Calculated properties

MgSbSe2I (space group C2/m, no. 12) was studied in r²SCAN, where its hole mass (harmonic mean over directions) equals 0.705 m_e.
Within PBEsol, La5Cu (space group P4/mmm) is found to have a calculated band gap of 0.00 eV.